Computed values

1. Pt5Cu (space group P-62m): r2SCAN ρ_ab (phonon-limited, 300 K) 36.18 uOhm cm, c-axis resistivity due to electron-phonon scattering at 300 K 60.74 uOhm cm, electron-phonon coupling parameter 0.946, conduction-electron mean free path at 300 K 2.261 nm